Relaxed structures from a DFT study of these cases:
- a 2-atom Zn cluster on monolayer MoSe2
- a single Zn adatom on monolayer MoSe2
- a 3-atom Zn cluster on monolayer MoSe2
- a 4-atom Zn cluster on monolayer MoSe2
- a 5-atom Zn cluster on monolayer MoSe2
- a 6-atom Zn cluster on monolayer MoSe2

They can include metastable forms and reference structures, such as a clean host or a free molecule. Learned potentials proposed many of the starting structures, and made any amorphous part.

A slab (Mo16Se32Zn6), relaxed in r2SCAN+rVV10:
54
Lattice="13.2152 0 0 6.6076 11.4447 0 0 0 21.8" pbc="T T F"
Se 4.948 0.948 1.996
Se 8.262 0.937 1.996
Se 1.656 0.954 2.002
Se 11.559 0.958 2.002
Se 3.303 3.821 2.005
Se 6.6 3.814 1.997
Se 9.929 3.813 1.983
Se 13.215 3.812 2.002
Se 4.947 6.681 2.003
Se 8.255 6.685 1.989
Se 11.57 6.683 1.995
Se 14.875 6.674 2.012
Se 6.602 9.533 2.002
Se 9.911 9.541 2.002
Se 13.216 9.536 2.004
Se 16.524 9.538 2.011
Mo 8.271 2.851 3.628
Mo 6.6 5.733 3.649
Mo 9.913 5.728 3.637
Mo 3.301 -0.001 3.663
Mo 6.601 0.003 3.654
Mo 9.914 0.001 3.665
Mo 13.213 0 3.651
Mo 4.945 2.849 3.654
Mo 1.651 2.859 3.658
Mo 11.568 2.857 3.661
Mo 3.312 5.721 3.669
Mo 13.212 5.72 3.657
Mo 4.957 8.581 3.667
Mo 8.257 8.589 3.655
Mo 11.561 8.584 3.659
Mo 14.868 8.585 3.663
Se 1.644 0.954 5.317
Se 4.955 0.956 5.321
Se 8.254 0.964 5.319
Se 11.568 0.952 5.325
Se 3.304 3.805 5.326
Se 6.622 3.812 5.293
Se 9.904 3.828 5.278
Se 13.219 3.817 5.323
Se 4.968 6.671 5.33
Se 8.26 6.677 5.31
Se 11.557 6.672 5.313
Se 14.864 6.676 5.318
Se 6.612 9.544 5.317
Se 9.909 9.534 5.317
Se 13.214 9.539 5.316
Se 16.517 9.536 5.323
Zn 5.466 2.69 7.836
Zn 6.515 5.006 7.911
Zn 8.015 2.262 8.081
Zn 10.555 2.725 8.134
Zn 9.154 4.834 8.3
Zn 9.096 3.165 10.323

A slab (Mo16Se32Zn6), relaxed in r2SCAN+rVV10:
54
Lattice="13.2152 0 0 6.6076 11.4447 0 0 0 21.8" pbc="T T F"
Se 1.655 0.954 2.005
Se 4.955 0.954 2.015
Se 8.259 0.955 2.01
Se 11.56 0.955 1.997
Se 3.304 3.805 2
Se 6.608 3.808 2.002
Se 9.912 3.814 2.002
Se 13.219 3.815 2.004
Se 4.956 6.673 1.983
Se 8.265 6.674 1.99
Se 11.567 6.675 2.002
Se 14.86 6.676 1.994
Se 6.608 9.54 1.998
Se 9.919 9.543 1.996
Se 13.215 9.541 2.004
Se 16.512 9.546 1.996
Mo 6.61 5.72 3.645
Mo 16.513 5.719 3.641
Mo 8.274 8.581 3.643
Mo 18.157 8.581 3.639
Mo 9.918 0.003 3.662
Mo 13.209 0.011 3.656
Mo 1.653 2.86 3.661
Mo 4.956 2.865 3.667
Mo 8.261 2.864 3.663
Mo 11.563 2.86 3.654
Mo 9.913 5.722 3.655
Mo 13.216 5.723 3.66
Mo 11.564 8.584 3.656
Mo 14.866 8.581 3.654
Mo 9.906 11.439 3.667
Mo 13.217 11.443 3.667
Se 1.646 0.951 5.326
Se 4.954 0.954 5.322
Se 8.263 0.956 5.322
Se 11.566 0.954 5.326
Se 3.303 3.823 5.319
Se 6.609 3.824 5.323
Se 9.915 3.818 5.316
Se 13.213 3.815 5.315
Se 4.951 6.67 5.276
Se 8.259 6.682 5.312
Se 11.564 6.676 5.315
Se 14.873 6.677 5.315
Se 6.604 9.532 5.295
Se 9.908 9.531 5.322
Se 13.217 9.531 5.317
Se 16.52 9.532 5.324
Zn 18.617 10.355 7.843
Zn 7.921 10.177 7.872
Zn 6.882 7.84 8.182
Zn 17.264 8.079 8.208
Zn 5.227 5.849 8.27
Zn 5.411 7.497 10.343

A slab (Mo16Se32Zn6), relaxed in r2SCAN+rVV10:
54
Lattice="13.2152 0 0 6.6076 11.4447 0 0 0 21.8" pbc="T T F"
Se 8.26 0.949 1.997
Se 11.563 0.949 2.002
Se 1.65 0.952 2.004
Se 4.954 0.951 2.001
Se 3.303 3.814 2.001
Se 6.604 3.811 1.994
Se 9.911 3.817 2
Se 13.221 3.817 1.992
Se 4.952 6.678 1.999
Se 8.258 6.675 1.989
Se 11.571 6.679 1.999
Se 14.868 6.678 2.006
Se 6.602 9.541 2.001
Se 9.916 9.541 1.996
Se 13.218 9.536 2.004
Se 16.521 9.539 2.014
Mo 8.253 2.852 3.649
Mo 11.577 2.861 3.647
Mo 6.602 5.721 3.646
Mo 9.915 5.734 3.648
Mo 8.26 8.589 3.646
Mo -0.002 -0.001 3.66
Mo 6.607 0 3.657
Mo 9.908 0.008 3.664
Mo 4.952 2.857 3.655
Mo 14.864 2.862 3.656
Mo 3.306 5.721 3.66
Mo 13.217 5.713 3.656
Mo 4.96 8.579 3.665
Mo 11.561 8.587 3.658
Mo 14.865 8.583 3.665
Mo 9.911 11.442 3.658
Se 1.653 0.955 5.315
Se 4.954 0.952 5.315
Se 8.257 0.958 5.323
Se 11.564 0.962 5.322
Se 3.302 3.812 5.315
Se 6.61 3.814 5.314
Se 9.914 3.817 5.296
Se 13.212 3.812 5.322
Se 4.959 6.671 5.322
Se 8.252 6.683 5.287
Se 11.565 6.678 5.323
Se 14.868 6.671 5.317
Se 6.613 9.536 5.319
Se 9.909 9.534 5.319
Se 13.212 9.54 5.318
Se 16.521 9.54 5.318
Zn 9.874 2.395 7.937
Zn 8.259 4.413 7.932
Zn 9.903 6.999 7.947
Zn 11.11 4.59 7.981
Zn 7.43 6.824 8.452
Zn 9.245 5.675 10.105

A slab (Mo16Se32Zn6), relaxed in r2SCAN+rVV10:
54
Lattice="13.2152 0 0 6.6076 11.4447 0 0 0 21.8" pbc="T T F"
Se 4.948 0.949 1.991
Se 8.259 0.933 1.978
Se 11.57 0.95 1.99
Se 1.653 0.957 2.007
Se 3.295 3.821 2.006
Se 6.59 3.825 1.978
Se 9.929 3.825 1.979
Se 13.224 3.82 2.006
Se 4.946 6.679 2.005
Se 8.259 6.684 1.99
Se 11.572 6.681 2.006
Se 14.867 6.676 2.022
Se 6.606 9.536 2.007
Se 9.915 9.537 2.007
Se 13.216 9.527 2.006
Se 16.517 9.527 2.005
Mo 4.95 2.855 3.648
Mo 8.257 2.86 3.6
Mo 11.57 2.854 3.648
Mo 6.611 5.731 3.648
Mo 9.908 5.732 3.648
Mo 13.207 11.443 3.648
Mo 16.527 11.443 3.648
Mo -0.001 0 3.659
Mo 3.305 0.001 3.661
Mo 1.652 2.862 3.668
Mo 3.308 5.72 3.673
Mo 13.21 5.72 3.673
Mo 4.955 8.583 3.667
Mo 8.259 8.582 3.659
Mo 11.564 8.583 3.668
Mo 14.867 8.588 3.673
Se 1.652 0.951 5.321
Se 4.965 0.959 5.317
Se 8.259 0.98 5.289
Se 11.556 0.958 5.316
Se 3.315 3.808 5.326
Se 6.63 3.801 5.289
Se 9.888 3.801 5.287
Se 13.204 3.808 5.327
Se 4.967 6.671 5.325
Se 8.259 6.667 5.317
Se 11.552 6.67 5.327
Se 14.867 6.676 5.331
Se 6.61 9.538 5.321
Se 9.909 9.538 5.321
Se 16.52 9.55 5.325
Se 13.215 9.55 5.327
Zn 6.827 2.037 7.831
Zn 9.712 2.043 7.837
Zn 8.272 4.508 7.836
Zn 5.76 4.328 8.141
Zn 10.783 4.325 8.086
Zn 14.887 11.419 8.147

A slab (Mo16Se32Zn6), relaxed in r2SCAN+rVV10:
54
Lattice="13.2152 0 0 6.6076 11.4447 0 0 0 21.8" pbc="T T F"
Se 8.263 0.944 1.996
Se 1.647 0.958 2.005
Se 4.947 0.954 1.988
Se 11.564 0.952 2.008
Se 3.302 3.814 2.006
Se 6.609 3.812 2.001
Se 9.918 3.812 1.989
Se 13.219 3.813 2.007
Se 4.952 6.68 2
Se 8.255 6.684 1.986
Se 11.572 6.678 1.991
Se 14.871 6.675 2.01
Se 6.603 9.542 2.003
Se 9.909 9.54 1.996
Se 13.219 9.53 1.995
Se 16.521 9.536 2.008
Mo 8.272 2.851 3.644
Mo 6.606 5.735 3.649
Mo 9.912 5.731 3.635
Mo 13.203 11.443 3.64
Mo 0 0 3.662
Mo 3.301 0.002 3.655
Mo 4.951 2.85 3.655
Mo 1.652 2.859 3.667
Mo 11.563 2.861 3.661
Mo 3.314 5.721 3.662
Mo 13.213 5.722 3.661
Mo 4.958 8.582 3.664
Mo 8.257 8.586 3.652
Mo 11.561 8.583 3.652
Mo 14.868 8.584 3.664
Mo 16.521 11.442 3.665
Se 8.241 0.946 5.309
Se 1.653 0.95 5.322
Se 4.952 0.953 5.319
Se 11.559 0.959 5.331
Se 3.313 3.81 5.328
Se 6.624 3.818 5.303
Se 9.909 3.835 5.294
Se 13.213 3.817 5.325
Se 4.967 6.672 5.326
Se 8.26 6.678 5.31
Se 11.555 6.678 5.31
Se 14.869 6.673 5.317
Se 6.612 9.536 5.32
Se 9.91 9.536 5.309
Se 13.208 9.54 5.31
Se 16.52 9.534 5.324
Zn 5.433 2.835 7.763
Zn 10.385 2.27 7.924
Zn 7.833 1.868 8.025
Zn 6.669 5.016 8.038
Zn 9.109 4.32 8.681
Zn 9.153 2.268 10.211

A slab (Mo16Se32Zn6), relaxed in r2SCAN+rVV10:
54
Lattice="13.2152 0 0 6.6076 11.4447 0 0 0 21.8" pbc="T T F"
Se 1.655 0.945 1.992
Se 4.959 0.954 1.988
Se 8.261 0.956 1.991
Se 11.566 0.956 2.011
Se 3.301 3.815 1.998
Se 6.607 3.817 1.998
Se 9.917 3.818 2.007
Se 13.209 3.823 1.996
Se 4.958 6.676 2.001
Se 8.264 6.676 2.021
Se 11.551 6.674 1.995
Se 14.868 6.68 1.99
Se 6.612 9.54 2.006
Se 9.904 9.53 1.992
Se 13.214 9.537 1.984
Se 16.522 9.538 1.993
Mo 8.255 2.86 3.649
Mo 14.859 2.854 3.631
Mo 13.209 5.741 3.649
Mo 11.564 8.586 3.639
Mo 14.863 8.587 3.647
Mo 9.923 11.433 3.646
Mo 13.216 11.441 3.645
Mo 4.959 2.853 3.652
Mo 11.566 2.873 3.669
Mo 6.603 5.718 3.666
Mo 9.921 5.718 3.679
Mo 16.515 5.73 3.654
Mo 4.955 8.582 3.654
Mo 8.262 8.591 3.673
Mo 6.621 11.44 3.667
Mo 16.506 11.439 3.651
Se 1.677 0.923 5.315
Se 4.964 0.947 5.309
Se 11.553 0.946 5.318
Se 8.248 0.951 5.309
Se 3.299 3.811 5.306
Se 6.606 3.809 5.318
Se 9.914 3.816 5.34
Se 13.204 3.848 5.317
Se 4.952 6.677 5.319
Se 8.257 6.676 5.328
Se 11.571 6.679 5.335
Se 14.866 6.689 5.312
Se 6.61 9.538 5.333
Se 9.921 9.541 5.326
Se 13.214 9.538 5.307
Se 16.51 9.531 5.31
Zn 1.745 2.884 7.634
Zn 11.826 4.606 7.582
Zn 12.582 1.65 7.786
Zn 8 11.208 7.824
Zn 13.168 3.621 9.453
Zn 1.12 1.45 9.748

A slab (Mo16Se32Zn6), relaxed in PBEsol:
54
Lattice="13.0708 0 0 6.5354 11.3196 0 0 0 21.5617" pbc="T T F"
Se 4.891 0.937 1.941
Se 8.171 0.919 1.926
Se 11.444 0.939 1.943
Se 6.515 3.788 1.926
Se 9.825 3.786 1.928
Se 8.169 6.611 1.942
Se 1.636 0.947 1.963
Se 3.256 3.783 1.96
Se 13.079 3.779 1.96
Se 4.89 6.605 1.961
Se 11.447 6.608 1.961
Se 14.706 6.604 1.981
Se 6.533 9.432 1.961
Se 9.807 9.433 1.963
Se 13.073 9.418 1.96
Se 16.334 9.421 1.961
Mo 8.169 2.83 3.548
Mo 3.27 0.002 3.623
Mo 13.069 0.002 3.619
Mo 1.634 2.832 3.629
Mo 4.895 2.823 3.603
Mo 11.443 2.823 3.608
Mo 3.273 5.656 3.638
Mo 6.539 5.669 3.609
Mo 9.8 5.669 3.608
Mo 13.065 5.656 3.635
Mo 4.9 8.489 3.627
Mo 8.169 8.487 3.619
Mo 11.438 8.489 3.63
Mo 14.705 8.496 3.639
Mo 13.062 11.318 3.603
Mo 16.347 11.318 3.608
Se 8.167 0.975 5.247
Se 6.562 3.755 5.246
Se 9.774 3.757 5.246
Se 1.632 0.94 5.288
Se 11.426 0.949 5.286
Se 4.917 0.953 5.284
Se 3.284 3.763 5.295
Se 13.057 3.766 5.296
Se 4.916 6.597 5.296
Se 8.169 6.591 5.286
Se 11.424 6.594 5.296
Se 14.703 6.602 5.299
Se 6.538 9.434 5.286
Se 9.799 9.433 5.288
Se 16.341 9.449 5.296
Se 13.07 9.452 5.295
Zn 6.737 2.007 7.702
Zn 9.598 2.01 7.705
Zn 8.169 4.463 7.705
Zn 5.645 4.292 7.961
Zn 10.692 4.293 7.958
Zn 14.705 11.243 7.965

A slab (Mo16Se32Zn6), relaxed in rev-vdW-DF2:
54
Lattice="13.2148 0 0 6.6074 11.4444 0 0 0 21.7994" pbc="T T F"
Se 8.259 0.94 1.971
Se 1.651 0.956 1.987
Se 4.952 0.952 1.977
Se 11.568 0.951 1.976
Se 3.299 3.821 1.989
Se 6.595 3.821 1.971
Se 9.923 3.822 1.971
Se 13.22 3.821 1.989
Se 4.948 6.678 1.989
Se 8.259 6.681 1.976
Se 11.571 6.677 1.989
Se 14.866 6.676 2.004
Se 6.605 9.536 1.987
Se 9.913 9.535 1.987
Se 13.217 9.53 1.989
Se 16.516 9.529 1.989
Mo 8.26 2.861 3.62
Mo 0 0 3.656
Mo 3.304 0 3.655
Mo 1.652 2.862 3.662
Mo 4.95 2.856 3.652
Mo 11.568 2.856 3.651
Mo 3.308 5.72 3.671
Mo 6.609 5.729 3.651
Mo 9.909 5.729 3.651
Mo 13.211 5.72 3.672
Mo 4.955 8.583 3.663
Mo 8.259 8.583 3.656
Mo 11.564 8.583 3.662
Mo 14.867 8.588 3.671
Mo 13.208 11.442 3.652
Mo 16.525 11.442 3.651
Se 1.652 0.951 5.332
Se 4.958 0.955 5.33
Se 8.26 0.972 5.31
Se 11.559 0.956 5.33
Se 3.31 3.808 5.339
Se 6.624 3.806 5.31
Se 9.896 3.806 5.31
Se 13.208 3.807 5.339
Se 4.965 6.673 5.339
Se 8.259 6.671 5.33
Se 11.553 6.674 5.339
Se 14.867 6.676 5.345
Se 6.61 9.538 5.333
Se 9.909 9.538 5.332
Se 13.212 9.546 5.339
Se 16.521 9.546 5.339
Zn 6.761 2.002 7.946
Zn 9.752 2.004 7.942
Zn 8.258 4.565 7.942
Zn 5.617 4.39 8.279
Zn 10.898 4.39 8.287
Zn 14.865 11.265 8.282

A slab (Mo16Se32Zn6), relaxed in PBEsol:
54
Lattice="13.0708 0 0 6.5354 11.3196 0 0 0 21.5617" pbc="T T F"
Se 4.892 0.943 1.941
Se 9.812 3.768 1.946
Se 8.166 6.612 1.936
Se 11.446 6.605 1.942
Se 9.799 9.437 1.95
Se 13.074 9.428 1.945
Se 1.631 0.947 1.957
Se 8.177 0.931 1.951
Se 11.433 0.945 1.965
Se 3.265 3.777 1.96
Se 6.537 3.768 1.954
Se 13.069 3.769 1.962
Se 4.894 6.606 1.952
Se 14.712 6.597 1.963
Se 6.532 9.436 1.954
Se 16.342 9.437 1.961
Mo 0 0 3.618
Mo 3.266 0.002 3.615
Mo 6.523 -0.001 3.6
Mo 9.805 -0.001 3.632
Mo 1.634 2.828 3.625
Mo 4.895 2.817 3.614
Mo 8.184 2.817 3.605
Mo 11.436 2.83 3.63
Mo 3.279 5.657 3.627
Mo 6.536 5.673 3.604
Mo 9.802 5.67 3.593
Mo 13.068 5.659 3.619
Mo 4.905 8.489 3.622
Mo 8.166 8.491 3.613
Mo 11.435 8.49 3.608
Mo 14.705 8.49 3.618
Se 1.633 0.939 5.286
Se 4.9 0.946 5.289
Se 8.146 0.937 5.283
Se 11.435 0.946 5.306
Se 3.277 3.763 5.298
Se 6.553 3.777 5.264
Se 9.795 3.799 5.269
Se 13.072 3.777 5.293
Se 4.921 6.599 5.295
Se 8.167 6.601 5.278
Se 11.428 6.608 5.273
Se 14.704 6.603 5.281
Se 6.539 9.435 5.284
Se 9.804 9.431 5.274
Se 13.064 9.434 5.271
Se 16.339 9.423 5.288
Zn 5.259 2.893 7.677
Zn 10.275 2.244 7.761
Zn 6.571 5.08 7.843
Zn 7.688 1.968 7.927
Zn 9.022 4.349 8.505
Zn 9.077 2.3 10.092

A slab (Mo16Se32Zn6), relaxed in rev-vdW-DF2:
54
Lattice="13.2148 0 0 6.6074 11.4444 0 0 0 21.7994" pbc="T T F"
Se 8.266 0.944 1.978
Se 1.655 0.954 1.985
Se 4.947 0.957 1.98
Se 11.56 0.958 1.988
Se 3.305 3.818 1.989
Se 6.603 3.811 1.986
Se 9.921 3.81 1.979
Se 13.209 3.814 1.991
Se 4.948 6.678 1.984
Se 8.259 6.686 1.977
Se 11.57 6.678 1.981
Se 14.87 6.671 1.99
Se 6.61 9.534 1.985
Se 9.908 9.539 1.987
Se 13.214 9.531 1.98
Se 16.521 9.54 1.987
Mo 6.601 -0.001 3.642
Mo 8.265 2.854 3.644
Mo 6.607 5.73 3.648
Mo 9.911 5.727 3.642
Mo 0.002 -0.001 3.652
Mo 3.303 0.002 3.66
Mo 1.651 2.861 3.658
Mo 4.95 2.855 3.661
Mo 11.563 2.86 3.668
Mo 3.308 5.721 3.664
Mo 13.213 5.722 3.661
Mo 4.957 8.584 3.659
Mo 8.258 8.584 3.661
Mo 11.562 8.583 3.657
Mo 14.867 8.584 3.656
Mo 16.521 11.443 3.662
Se 11.569 0.949 5.335
Se 1.649 0.954 5.332
Se 4.958 0.952 5.333
Se 8.246 0.952 5.321
Se 3.302 3.809 5.339
Se 6.62 3.819 5.322
Se 9.9 3.827 5.319
Se 13.218 3.815 5.339
Se 4.967 6.676 5.335
Se 8.259 6.671 5.328
Se 11.555 6.675 5.33
Se 14.865 6.679 5.332
Se 6.607 9.542 5.332
Se 9.913 9.537 5.331
Se 13.214 9.541 5.325
Se 16.517 9.533 5.334
Zn 5.287 2.954 8.038
Zn 6.554 5.348 8.11
Zn 7.872 2.053 8.225
Zn 10.567 2.314 8.213
Zn 9.211 4.574 8.707
Zn 9.161 2.566 10.57
